polar Pca2₁ HfO2 with cation-site Al and anion-site F fractions of 6.25% and 3.12% respectively, σ = 0, Hf30Al2O62F2 SQS (one configuration), monodomain, direction 1 = longest axis, direction 3 = +P defined from the fluorite structure / HSE06 (remark: not checked against measurements) / stiffness tensor element c44 84 GPa / stiffness tensor element c55 69 GPa / stiffness tensor element c66 115 GPa